First-principles data

With PET-OMat-S (machine-learned potential), we obtain for Sc2Zn (space group I4/mmm) a bulk modulus of 61 GPa.
Calculations on TaW2B6 (space group R-3m, No. 166) with MACE-MPA-0 (machine-learned potential) yield a bulk modulus of 221 GPa.